compound & system & method & remark & result \\
\hline
amorphous SiO2 surface with 4.1 OH nm⁻² & etch step (*O)Si(OH)3 + H2O(g) → *OH + Si(OH)4(g) (H2O breaking the last Si-O back bond; once the site has reacted with 1 H2O), one Si at the site coordinated before the step to O at 1.61, 1.62, 1.63 and 1.64 Å, 1.45 nm² simulation cell & transition-state theory on ωB97M-V//r2SCAN+rVV10 with a CCSD(T) cluster correction & r2SCAN+rVV10 missed its lab check on barriers; a higher saddle may lie on the way; one patch of a glass that a learned potential made; one site of one small amorphous model; the surface is metastable, as it has a lower form & log10(rate/s⁻¹) per free site, from the gas at 1 Torr and 25 °C -15.7; log10(rate/s⁻¹) per free site, from the gas at 1 Torr and 250 °C -8.2; log10(rate/s⁻¹) per free site, from the gas at 1 Torr and 600 °C -4.0; common logarithm of the elementary-step rate constant in s⁻¹ at 25 °C, referenced to the adsorbed state -15.3; common logarithm of the elementary-step rate constant in s⁻¹ at 250 °C, referenced to the adsorbed state -3.3; common logarithm of the elementary-step rate constant in s⁻¹ at 600 °C, referenced to the adsorbed state 3.0 \\
hydrogen-passivated silicon (001) 2×1 surface at −3.0% strain parallel to the surface & reaction Ge2H6(g) + H* → GeH3* + GeH4(g) (exchange with a surface group; the two bonds swap partners) at a surface Si atom, 2.22 nm² slab cell & transition-state theory on ωB97M-V//r2SCAN+rVV10 & not checked against measurements; a lower path may exist & log10(rate/s⁻¹) per free site from the gas at 1 Torr, 400 °C -17.9; log10(rate/s⁻¹) per free site from the gas at 1 Torr, 600 °C -13.1; log10(rate/s⁻¹) per free site from the gas at 1 Torr, 800 °C -10.0; log10(rate/s⁻¹) per free site from the gas at 1 Torr, 1000 °C -7.9; log k (base 10, s⁻¹) referenced to the adsorbed state, T = 400 °C -9.8; log k (base 10, s⁻¹) referenced to the adsorbed state, T = 600 °C -4.4 \\
otherwise H-terminated Si(001)-(2×1) & reaction SiH3CH3(g) → SiH3* + CH3* (dissociative adsorption; SiH3 goes to the Ge atom and CH3 to the Si atom) at neighbouring atoms of two dimers in one row (bare Si and bare Ge), 2.36 nm² slab cell & transition-state theory on rev-vdW-DF2//r2SCAN+rVV10 & r2SCAN+rVV10 missed its lab check on barriers & log10(rate/s⁻¹) per free site from the gas at 1 Torr, 400 °C -2.5; log10(rate/s⁻¹) per free site from the gas at 1 Torr, 600 °C -1.5; log10(rate/s⁻¹) per free site from the gas at 1 Torr, 800 °C -0.8; log10(rate/s⁻¹) per free site from the gas at 1 Torr, 1000 °C -0.3; log k (base 10, s⁻¹) referenced to the adsorbed state, T = 400 °C 3.6; log k (base 10, s⁻¹) referenced to the adsorbed state, T = 600 °C 5.6 \\